| crystal | symmetry | case | theory | remark | result |
|---|---|---|---|---|---|
| B20 PtAl | P213 | (001) surface, 7.4 Å film | WC | - | electronic density of states near the Fermi level (within about 0.2 eV) 0.318 states/eV per atom |
| (001)-oriented monoclinic CuF₂ surface | - | 11.7 Å film | DFT (r2SCAN) | - | electronic density of states near the Fermi level (within about 0.2 eV) 0.661 states/eV per atom |
| Ti₂WSi₆ | C222, No. 21 | - | DFT-PBEsol | - | electronic density of states near the Fermi level (within about 0.2 eV) 0.278 states/eV per atom |
| FeCoMnNi | P4mm | - | DFT-PBEsol | - | electronic density of states near the Fermi level (within about 0.2 eV) 0.837 states/eV per atom; average Fermi velocity 2.605 10⁵ m/s; near-E_F spin polarization -62.07 %; highest spin moment of any atom 3.360 μB |
| (100)-oriented Hf₄PtCd surface | C2/m, No. 12 | 11.5 Å film | DFT (r2SCAN) | - | electronic density of states near the Fermi level (within about 0.2 eV) 0.959 states/eV per atom |
| (112̄0)-oriented AlB2-type ThAl₂ surface | - | 6.6 Å film | DFT (r2SCAN) | - | electronic density of states near the Fermi level (within about 0.2 eV) 0.936 states/eV per atom |
| SnPtSe₄ | P2/m, No. 10 | - | rev-vdW-DF2 | - | electronic density of states near the Fermi level (within about 0.2 eV) 0.095 states/eV per atom |
| TaWSe4 | C2/m | sheet, 2 layers | r2SCAN+D3(BJ)-ATM | - | electronic density of states near the Fermi level (within about 0.2 eV) 0.495 states/eV per atom |
| YbBiSb | Amm2 | - | DFT-PBE | doubtful | electronic density of states near the Fermi level (within about 0.2 eV) 0.744 states/eV per atom |
| Ti2HfCN2 | Imm2 | (010) surface, 4.3 Å film | DFT (r2SCAN) | - | electronic density of states near the Fermi level (within about 0.2 eV) 0.472 states/eV per atom |
| HfWO₄ | - | (010) slab, about 10 Å thick ({110} on the underlying tetragonal axes), with S for the outermost O | DFT (r2SCAN) | - | electronic density of states near the Fermi level (within about 0.2 eV) 0.561 states/eV per atom |
| (010)-oriented Nb₃AsP₂ surface | Imm2, No. 44 | 15.2 Å film | AM05 | - | electronic density of states near the Fermi level (within about 0.2 eV) 0.485 states/eV per atom |
| 1T-TaS₂ | P3̄m1, No. 164 | 2D form, 4 layers | DFT (LDA) | - | electronic density of states near the Fermi level (within about 0.2 eV) 0.470 states/eV per atom |
| (101̄0)-oriented L11 PtCu surface | - | 4.7 Å film | DFT-PBE | - | electronic density of states near the Fermi level (within about 0.2 eV) 0.923 states/eV per atom |
| (111)-oriented CaF2-type CoSi₂ surface | - | 15.3 Å film | DFT (r2SCAN) | - | electronic density of states near the Fermi level (within about 0.2 eV) 0.447 states/eV per atom |
| (100)-oriented TiSi surface | Cmmm, No. 65 | 12.7 Å film | DFT-PBEsol | doubtful | electronic density of states near the Fermi level (within about 0.2 eV) 0.592 states/eV per atom |
| (010)-oriented MoAg surface | P2₁/m, No. 11 | 10.2 Å film | DFT-PBEsol | - | electronic density of states near the Fermi level (within about 0.2 eV) 0.648 states/eV per atom |
| Ni₄GeSi | - | (010) slab, about 10 Å thick (on the ordered crystal's own axes), with Pt for the outermost Ge | DFT-PBEsol | - | electronic density of states near the Fermi level (within about 0.2 eV) 0.736 states/eV per atom |
| (100)-oriented KNi₂Se₂ surface | I4/mmm, No. 139 | 7.7 Å film | WC | - | electronic density of states near the Fermi level (within about 0.2 eV) 1.092 states/eV per atom |
| (010)-oriented RuVO₄ surface | P2₁/c, No. 14 | 4.8 Å film | DFT-PBEsol | - | electronic density of states near the Fermi level (within about 0.2 eV) 0.714 states/eV per atom |
| GaSn | P63/mmc | (10-10) surface, 11.5 Å film | DFT-PBE | - | electronic density of states near the Fermi level (within about 0.2 eV) 0.429 states/eV per atom |
| (110)-oriented CsCl-type FeRh surface | - | 6.4 Å film | DFT-PBE | doubtful | electronic density of states near the Fermi level (within about 0.2 eV) 0.802 states/eV per atom |
| (110)-oriented γ-Ni surface | - | 3.7 Å film | DFT-PBEsol | - | electronic density of states near the Fermi level (within about 0.2 eV) 1.847 states/eV per atom; near-E_F spin polarization -81.38 %; highest spin moment of any atom 0.814 μB |
| (112̄0)-oriented Ga₂CO surface | P3m1, No. 156 | 10.0 Å film | PBE+D3(BJ) | doubtful | electronic density of states near the Fermi level (within about 0.2 eV) 0.095 states/eV per atom |
| Li₂AgSn₂ | - | (001) slab, about 10 Å thick (on the ordered crystal's own axes) | DFT (LDA) | doubtful | electronic density of states near the Fermi level (within about 0.2 eV) 0.512 states/eV per atom |
| (010)-oriented Sn₂Si₂Ge₃C surface | Cm, No. 8 | 5.8 Å film | DFT-PBE | doubtful | electronic density of states near the Fermi level (within about 0.2 eV) 0.295 states/eV per atom |
| (001)-oriented TiTe₂ surface | Fd3̄m, No. 227 | 10.8 Å film | DFT-PBE | doubtful | electronic density of states near the Fermi level (within about 0.2 eV) 0.303 states/eV per atom |
| (001)-oriented SrAg₂Hg surface | Cmcm, No. 63 | 15.1 Å film | RPBE | - | electronic density of states near the Fermi level (within about 0.2 eV) 0.405 states/eV per atom |
| (010)-oriented Ti₂CN surface | C2/m, No. 12 | 6.0 Å film | DFT (r2SCAN) | doubtful | electronic density of states near the Fermi level (within about 0.2 eV) 0.514 states/eV per atom |
| CrB-type VB | Cmcm | (001) surface, 8.9 Å film | DFT (r2SCAN) | - | electronic density of states near the Fermi level (within about 0.2 eV) 0.405 states/eV per atom |
| (110)-oriented CoCuAl₂ surface | P4/mmm, No. 123 | 4.0 Å film | PW91 | - | electronic density of states near the Fermi level (within about 0.2 eV) 0.659 states/eV per atom; near-E_F spin polarization -32.71 %; highest spin moment of any atom 0.741 μB |
| (101)-oriented CuO surface | P4₂/mmc, No. 131 | 7.7 Å film | DFT (r2SCAN) | - | electronic density of states near the Fermi level (within about 0.2 eV) 0.686 states/eV per atom |